Computed values

amorphous SiO2 slab bearing 4.1 OH per square nanometer of surface, band of the Si-O stretch of OH bonded to Si (the lower in wavenumber of 2 such; one mode per cell) at the reacting site before the step O-H* + O-SiCl3* → (O)2SiCl2* + HCl (earlier: SiCl4 binds at O-H and loses Cl as HCl), 1.5 nm² cell by DFT (PBEsol) (remark: not checked against measurements; one small patch, and a learned potential made the glass) => IR intensity per cell with the field normal to the surface 8.8 km/mol